DFT results

With rev-vdW-DF2, we obtain for CH₂* on hfac-precovered Ru(0001) (1.3 hfac/nm²) (1.59 nm² cell, hfac: hexafluoroacetylacetonate) a d_min(C–Ru), adsorbate C to surface Ru of 2.07 Å, a d_min(H–Ru), adsorbate H to surface Ru of 1.81 Å and a longest intra-adsorbate C-H bond length of 1.22 Å.